DFT results

C₆H₁₂N₂NiO₆ (P2₁) by r2SCAN+U+rVV10 shifted to the HSE06 gap -> onset of direct absorption at 1 per μm 5.01 eV, calculated onset above band gap 0.75 eV, onset of direct absorption at 10 per μm 6.67 eV, direct absorption at 589 nm 0.00 per μm, efficiency of an ideal solar cell 0.5 μm thick by direct absorption 0.0 %
C₅H₁₁F₃N₂ (P1̄) by r2SCAN+rVV10 shifted to the HSE06 gap -> onset of direct absorption at 1 per μm 5.94 eV, calculated onset above band gap 0.05 eV, onset of direct absorption at 10 per μm 6.05 eV, direct absorption at 589 nm 0.00 per μm, efficiency of an ideal solar cell 0.5 μm thick by direct absorption 0.0 %
C₁₁H₇N (P2₁) by r2SCAN+rVV10 shifted to the HSE06 gap -> onset of direct absorption at 1 per μm 3.43 eV, calculated onset above band gap 0.09 eV, onset of direct absorption at 10 per μm 3.44 eV, direct absorption at 589 nm 0.00 per μm, efficiency of an ideal solar cell 0.5 μm thick by direct absorption 1.5 %
As₂O₈RbTa (C2/m) by r2SCAN shifted to the HSE06 gap -> onset of direct absorption at 1 per μm 5.02 eV, calculated onset above band gap 0.23 eV, onset of direct absorption at 10 per μm 5.78 eV, direct absorption at 589 nm 0.00 per μm, efficiency of an ideal solar cell 0.5 μm thick by direct absorption 0.0 %
C10H14AgNO6S (P21) by r2SCAN+rVV10 shifted to the HSE06 gap -> onset of direct absorption at 1 per μm 3.17 eV, calculated onset above band gap 0.00 eV, onset of direct absorption at 10 per μm 3.33 eV, direct absorption at 589 nm 0.00 per μm, efficiency of an ideal solar cell 0.5 μm thick by direct absorption 2.8 %
S₄SeSr₅ (C2/m) by r2SCAN+rVV10 shifted to the HSE06 gap -> onset of direct absorption at 1 per μm 3.82 eV, calculated onset above band gap 0.53 eV, onset of direct absorption at 10 per μm 3.99 eV, direct absorption at 589 nm 0.00 per μm, efficiency of an ideal solar cell 0.5 μm thick by direct absorption 0.3 %
F₃Sb (P2₁2₁2₁) by r2SCAN shifted to the HSE06 gap -> onset of direct absorption at 1 per μm 6.26 eV, calculated onset above band gap 0.20 eV, onset of direct absorption at 10 per μm 6.37 eV, direct absorption at 589 nm 0.00 per μm, efficiency of an ideal solar cell 0.5 μm thick by direct absorption 0.0 %
GdRb₂Se₄Y (P3̄m1) by r2SCAN+rVV10 shifted to the HSE06 gap -> onset of direct absorption at 1 per μm 3.21 eV, calculated onset above band gap 0.42 eV, onset of direct absorption at 10 per μm 3.51 eV, direct absorption at 589 nm 0.00 per μm, efficiency of an ideal solar cell 0.5 μm thick by direct absorption 3.4 %